Calculated properties

| formula | symmetry | system | method | remark | result |
|---|---|---|---|---|---|
| BaRh₂O₆ | P3̄1m | on the lattice of CaRh2O6 | DFT (PBEsol) | - | density of states within about 0.2 eV of the Fermi energy 0.581 states/eV per atom |
| ZnCu7 | Fm-3m | - | HLE17 | - | density of states within about 0.2 eV of the Fermi energy 0.283 states/eV per atom |
| ZrPdIn₂ | P4/mmm | - | r²SCAN+SOC | - | density of states within about 0.2 eV of the Fermi energy 0.384 states/eV per atom; average Fermi velocity 6.399 10⁵ m/s |
| HfMo₂CN₂ | I4mm | on the lattice of HfNb2CN2 | r²SCAN+D3(BJ)+SOC | - | density of states within about 0.2 eV of the Fermi energy 0.446 states/eV per atom |
| BaCuAlSi₂ | I4̄m2 | - | DFT (r2SCAN) | - | density of states within about 0.2 eV of the Fermi energy 0.205 states/eV per atom |
| MoN | P6₃/mmc | +2.4% biaxial strain in the (10-10) plane, other dimensions held | LAK | - | density of states within about 0.2 eV of the Fermi energy 0.368 states/eV per atom |
| CaLa₂Ir | R3m | - | SOGGA | - | density of states within about 0.2 eV of the Fermi energy 1.039 states/eV per atom; average Fermi velocity 2.988 10⁵ m/s |
| Si₃Te₄ | R3̄m | - | DFT-LDA | doubtful | density of states within about 0.2 eV of the Fermi energy 0.512 states/eV per atom |
| In₄SnSb | P4/mmm | - | hybrid DFT (HSE06) | - | density of states within about 0.2 eV of the Fermi energy 0.483 states/eV per atom |
| TiNi₂Al | P4/mmm | - | DFT (PBEsol) | - | density of states within about 0.2 eV of the Fermi energy 0.866 states/eV per atom; average Fermi velocity 3.120 10⁵ m/s; ħω_p (directional average) 4.747 eV; ħω_p,ab 4.624 eV; intraband plasma energy for polarisation parallel to the c axis 4.983 eV; direction-averaged resistivity scaling figure of merit (ρ_0λ) 8.506 10⁻¹⁶ Ω m² |
| YCo₂Ag | P4/mmm | - | WC | - | density of states within about 0.2 eV of the Fermi energy 1.125 states/eV per atom; average Fermi velocity 2.180 10⁵ m/s; spin polarization ratio near the Fermi energy -87.28 %; largest local spin magnetic moment μ_spin 0.952 μB |
| RuPtNiAl₃ | P4mm | - | DFT (PBEsol) | - | density of states within about 0.2 eV of the Fermi energy 0.296 states/eV per atom; G_VRH 89.97 GPa; modulus of elasticity (Hill average) 234.3 GPa; elastic modulus C11 268.0 GPa; elastic modulus C12 181.2 GPa; elastic modulus C13 131.7 GPa |